{"compound": "AgAsSe", "space_group": "#4", "system": "(10-1) surface, terminated by Ag over AsSe", "method": "r²SCAN", "surface energy σ [J/m^2]": 0.10}
{"compound": "Bi2O2(SeO4)", "space_group": "Ccce", "system": "(111) surface, ending in O over 2 Bi", "method": "r²SCAN", "surface energy σ [J/m^2]": 0.27}
{"compound": "Nb4O5", "space_group": "#137", "system": "(201) surface, terminated by 2 O over O, 2 O and Nb", "method": "r²SCAN", "surface energy σ [J/m^2]": 1.51}
{"compound": "α-iron tetraphosphide", "system": "(010) surface, terminated by half a layer of Fe over 2 P, 2 P and Fe", "method": "r²SCAN", "surface energy σ [J/m^2]": 1.70}
{"compound": "Hf6N5", "space_group": "C2/m", "system": "(001) surface, ending in half a plane of N over 3 Hf", "method": "r²SCAN", "surface energy σ [J/m^2]": 2.44}
{"compound": "Tb3InS6", "space_group": "#58", "system": "(010) surface, terminated by half a layer of In over S", "method": "r²SCAN", "surface energy σ [J/m^2]": 0.86}
{"compound": "Ba2NCl", "space_group": "#166", "system": "(10-14) surface, terminated by Ba over NCl", "method": "r²SCAN+rVV10", "surface energy σ [J/m^2]": 0.40}
{"compound": "monoclinic dibarium titanate", "system": "(011) surface, terminated by O over O and Ba", "method": "r²SCAN", "surface energy σ [J/m^2]": 0.69}
{"compound": "AuGaO2", "space_group": "#166", "system": "(11-20) surface, terminated by AuGaO2 over AuGaO2", "method": "r²SCAN", "surface energy σ [J/m^2]": 1.15}
{"compound": "reidite (zirconium(IV) silicate)", "system": "(101) surface, terminated by ZrO over O", "method": "r²SCAN", "surface energy σ [J/m^2]": 1.72}
{"compound": "CaSc2S3", "space_group": "P-3m1", "system": "(0001) surface, ending in half a plane of Ca over S", "method": "r²SCAN", "surface energy σ [J/m^2]": 1.21}
{"compound": "RbAlF4", "space_group": "P4/mbm", "system": "(101) surface, ending in half a plane of F over half a plane of F, RbAl, 2 F, 2 F and RbAl", "method": "r²SCAN", "surface energy σ [J/m^2]": 0.57}
{"compound": "SrMnO(BO3)", "space_group": "Pnma", "system": "(100) surface, ending in O over B", "method": "r²SCAN+U", "surface energy σ [J/m^2]": 0.68}
{"compound": "YPdSi", "space_group": "#59", "system": "(021) surface, terminated by Y4Pd2Si2 over Pd", "method": "r²SCAN", "surface energy σ [J/m^2]": 1.23}
{"compound": "LaRhIn2", "space_group": "Cmcm", "system": "(112) surface, ending in In over Rh", "method": "r²SCAN", "surface energy σ [J/m^2]": 0.87}
{"compound": "Mg4ZnO5", "space_group": "#12", "system": "(101) surface, terminated by Mg4ZnO5 over Mg4ZnO5", "method": "r²SCAN", "surface energy σ [J/m^2]": 1.04}